First-principles data

When Al randomly substituted for Ca in Al2Ca (Fd-3m) (5.9 per 100 lattice sites, or 18% of the Ca sites) is calculated with GGA-PBEsol, the shortest distance from Ca to the nearest Ca is 3.38 Å, the shortest distance from Ca to the nearest Al is 3.14 Å and the shortest distance from Al to the nearest Al is 2.69 Å.